Computed values

At the r2SCAN meta-GGA level, a Ga atom (bonded to 5 O; 3.87 Å from the defect) at an O vacancy (charge 0; the missing O was bonded to 1 In, 1 Ga and 1 Zn; nearest metals In at 1.6 Å, Ga at 1.7 Å, Zn at 2.2 Å, Zn at 3.0 Å and Ga at 3.6 Å) in amorphous InGaZnO₄ (a-InGaZnO₄) (remark: such values missed their lab check; a learned potential made the glass) shows a quadrupole coupling C_Q of ⁷¹Ga of -15.7 MHz and a field-gradient asymmetry η of 0.31.